PET-MAD-S 1.6 (machine-learned potential) predicts that skutterudite IrSb$_{3}$ (-2.4% biaxial strain parallel to (111), zero out-of-plane strain) has an energy relative to the unstrained cell of 22.21 meV/atom and a mean in-plane stress, positive in tension of -6.372 GPa.

PET-OMAD-S (machine-learned potential) gives CuNb2S5O [P1] (+1.5% uniaxial strain along [010]) an energy relative to the unstrained cell of 0.723 meV/atom and a uniaxial stress, positive in tension of 0.764 GPa.